Computed values

Crystal & Space group & Case & expt. & Method & Remark & Result \\
\hline
monoclinic C$_{24}$H$_{16}$S$_{2}$ & P2$_{1}$/c, No. 14 & at a pressure of 1.5 GPa & - & LDA & - & orientationally averaged effective hole mass (harmonic average) 2.105 m_e \\
trigonal Ba$_{6}$NiMn & P-31c, No. 163 & - & - & PET-OMat-S (machine-learned potential) & not the ground state & volume per atom 50.1 Å^3/atom \\
orthorhombic Ge$_{3}$SeTe$_{2}$ & Immm, No. 71 & - & - & r2SCAN0 & - & theoretical smallest valence-to-conduction band gap at the same k-point 0.792 eV \\
hexagonal ordered GaTe$_{0.5}$S$_{0.5}$ & P-6m2, No. 187 & P3m1-ordered, unlike-pair fraction 0% & - & r2SCAN+D3(BJ) & - & volume per atom 25.7 Å^3/atom \\
trigonal Co$_{2}$Al$_{2}$Sn & P-3m1, No. 164 & in the Co$_{2}$Al$_{2}$Ge lattice & - & r2SCAN-L & - & average DOS within approximately ±0.2 eV of the Fermi level 0.571 states/eV per atom \\
CuGeP2 & I-42d & - & - & SevenNet-l3i5 (machine-learned potential) & - & volume per atom 19.2 Å^3/atom \\
SrCaPtCuAl4 & P1 & - & - & PET-OMAD-S (machine-learned potential) & - & compression modulus 56 GPa \\
monoclinic CsKI$_{2}$O$_{6}$ & Pm, No. 6 & - & - & r2SCAN & - & volume per atom 19.1 Å^3/atom \\
tetragonal dicalcium manganate & I4/mmm, No. 139 & - & ordered moment = 2 μB (tetragonal, for Mn, 4.2 K) & r2SCAN & not the ground state & largest single-site spin moment (m$_{max}$) 2.507 μB \\
tetragonal Fe$_{4}$Ni$_{5}$ & I4/mmm, No. 139 & - & - & PBEsol & - & lowest zone-center optical phonon frequency (negative if imaginary) 156.8 1/cm \\
tetragonal FePt$_{3}$ & P4/mmm, No. 123 & - & FePt3 (Pm-3m): ordered moment = 3.3 μB (for Fe) & HSE06 & - & average DOS within approximately ±0.4 eV of the Fermi level 0.480 states/eV per atom; largest single-site spin moment (m$_{max}$) 3.887 μB \\
TiSn3SSe7 & P3m1 & - & - & HSE06+D3 & - & unit-cell parameter a 3.730 Å; c-axis lattice parameter 25.11 Å; density ρ 5.428 g/cm^3; nearest-neighbor distance averaged over all atoms 2.638 Å; d$_{min}$(Se–first shell) 2.586 Å; largest Se–ligand distance in the first coordination shell 2.678 Å \\